Simulation summary

## CaAl₂F₈ (No. 11)
r2SCAN results
cell volume per atom: 11.2 Å3/atom

## Ag₃CuF₆ (No. 14)
HSE06 results
calculated minimum direct energy gap: 1.64 eV